Computed values

Q: What does PET-OMat-S (machine-learned potential) give for Ta2NiPtSi2 [P-4m2] (remark: doubtful: the cell and its end members may not have kept one structure)?
A: The E_mix (ref. TaPtSi and TaNiSi, both F-43m) is -7.532 meV/atom.